Simulation summary

Task: estimate the ωB97X-D3(BJ) result for gaseous InBr3(NHMe2)⁻ (doublet, anion of: tribromo(dimethylamine)indium).
Answer: largest ∠Br–In–N 87 deg